Calculated properties

crystal; space group; system; functional; remark; result
Cu1 Np1 O1 P1; P4/nmm; +2.4% uniaxial strain along [001], other dimensions held; HSE06 hybrid DFT; -; net moment 0.75 μB per atom
Ag3 F7 Ti1; R3m; -; r²SCANh; -; "onset of strong absorption (10 per μm) 3.657 eV; reflectance at 589 nm 9.000 %; refractive index at 589 nm 1.857; extinction coefficient at 589 nm 0.000; refractive index at 193 nm 1.755; extinction coefficient at 193 nm 0.391"
F7 Fe1 K2 Mn1; Imma; -; PBE+U; -; volume 15.8 Å³ per atom
Co1 Ge1 O3; R32; -; DFT (PBEsol); -; energy of formation -1.25 eV per atom
C16H22Br6F2As2Sn; P-1; -; optB86b-vdW; doubtful; hole mass (harmonic mean over directions) 3.029 m_e
Hf1 S8 Sn2 Ti1; P3m1; -; rev-vdW-DF2; -; energy of formation -1.03 eV per atom
F8 Sr1 Y2; P4/mmm; -; r2SCAN meta-GGA; -; calculated band gap 7.51 eV
Pd2NiGe4; R-3m; -; r2SCAN meta-GGA; -; volume 16.4 Å³ per atom
Ge8 Pb1 Si3; P3m1; -; MACE-MPA-0 (machine-learned potential); -; lowest optical phonon at the zone centre (negative if imaginary) 33.31 cm⁻¹
C2 Cd1 N2; P4_2/mnm; -; GLLB-SC; -; mean electron mass 1.03 electron masses
Al9 Co1 Ru1 Ta1; R3; -; r2SCAN meta-GGA; doubtful: it includes the strain energy of another functional's geometry; energy of formation -0.27 eV per atom
Al3 As3 In1 P1; Pmm2; -0.8% uniaxial strain along [001]; DFT (PBEsol); -; "energy relative to the unstrained cell 0.302 meV/atom; uniaxial stress, positive in tension -0.503 GPa"
Ni1 Rh4 Ru1; Amm2; -; DFT (PBEsol); -; net moment 0.06 μB per atom
B1 Gd1 Pd3; Pm-3m; -; LDA+U; -; "density of states within about 0.2 eV of the Fermi level 0.691 states/eV per atom; spin polarisation near the Fermi level -0.17 %"
Al1 Ni1 Sn1; F-43m; on the lattice of NiAlGe; r2SCAN meta-GGA; -; elastic Debye temperature 408.0 K
Cu1 N2; R-3m; -; r²SCAN+D3(BJ); -; "density 5.721 g/cm³; mean distance to the nearest neighbour 2.051 Å; lattice constant a 3.349 Å; lattice constant c 8.206 Å; mean distance from the N site to its 3 nearest neighbours 2.051 Å"
Mg6Pt8ZnCd; Cmmm; -; DFT-LDA; -; density of states within about 0.4 eV of the Fermi level 0.223 states/eV per atom
Ce1 F1 Se1; P4/nmm; on the lattice of CeSF; DFT (PBEsol); -; calculated band gap 0.00 eV
Au1 Nb6 Ni1; Pm-3; -; HSE06 hybrid DFT; -; volume 16.9 Å³ per atom
K3CrO4; I-42m; -; DFT (PBEsol); -; energy of formation -1.86 eV per atom
Cu1 Ge1 Mn2; P4/mmm; spins up-down-up-down; DFT-LDA; -; net moment 0.00 μB per atom
Cu5 Ta1; P-62m; +3% uniaxial strain along [0001]; DFT (PBEsol); -; "density of states within about 0.2 eV of the Fermi level 0.386 states/eV per atom; energy relative to the unstrained cell 8.067 meV/atom; uniaxial stress, positive in tension 7.209 GPa"
V2Re2S3Te5; P3m1; -; rVV10; -; energy of formation -0.19 eV per atom
Ca1 Fe1 O1 Te1; Cmcm; -; r2SCAN meta-GGA; -; "hole mass (harmonic mean over directions) 2.009 m_e; largest spin moment on one atom 3.412 μB"